First-principles data

At the rev-vdW-DF2 level, SiH3N(CH3)2 adsorbed on Si-terminated NbSi2(10-12) precovered with 9.1 Cl per nm² (1.53 nm² cell) (remark: the layer has a lower arrangement that the search missed; the search may have missed a lower arrangement of the layer; may include a further rebuilding of the surface; a rough estimate, and no saddle; the path's top lies elsewhere) shows an E_pen through the adlayer (relative to the gas phase) of 0.44 eV.
According to optB88-vdW//rev-vdW-DF2, Al(CH3CH(CH2)CH3)3 adsorbed on Al/Ni-terminated NiAl(110) precovered with 1.2 iPr-amd per nm² (1.64 nm² cell, iPr-amd: N,N'-diisopropylacetamidinate) (remark: a rough estimate, and no saddle; the path's top lies elsewhere) has an E_pen through the adlayer (relative to the gas phase) of 0.98 eV.